Task: estimate the optB86b-vdW result for an antiparallel bilayer of MoS2 sliding from AbA BaB to AbA CbC stacking (stacking sequence read from the bottom up, capital letters denote anions) (remark: not checked against measurements).
Answer: ideal interlayer shear strength for sliding from AbA BaB stacking 567 MPa

Task: estimate the DFT (LDA) result for a bilayer of WSiGeN4 (N-Ge-N-W-N-Si-N from the bottom) on MoSi2N4 sliding from AbBcBbA BaAcAaB to AbBcBbA CbBaBbC stacking (sites lettered from the bottom, anions in capitals, strained to a common lattice) (remark: not checked against measurements).
Answer: peak interlayer shear stress (out of AbBcBbA BaAcAaB stacking) 1129 MPa